[r²SCAN+rVV10] CdNpI₆ (P-31m): mean electron mass = 8.90 m_e
[r²SCAN+rVV10] Rb₂LiAlP₂ (Ibam): mean electron mass = 0.52 m_e
[r²SCAN+rVV10] C₁₄H₁₂Cl₂O₂ (P-1): mean electron mass = 7.30 m_e
[DFT (r2SCAN)] Cs₆Bi₄O₉ (P-1): mean electron mass = 1.40 m_e
[DFT (r2SCAN)] SrSF (C2/m): mean electron mass = 3.70 m_e
[r²SCAN+U] V₂O₃F₂ (P-1): mean electron mass = 3.20 m_e
[r²SCAN+rVV10] C₁₄H₂₂O₄ (P2₁): mean electron mass = 2.10 m_e
[r²SCAN+U] TlMgUBr₆ (P-31c): mean electron mass = 1.40 m_e